First-principles data

## additional O atom in a-Ru$_{50}$Zr$_{50}$, averaged over cells
r2SCAN results
remark: not checked against measurements; a learned potential made the glass
zero-point correction to the activation energy of permeation (from triplet O2 gas): 0.01 eV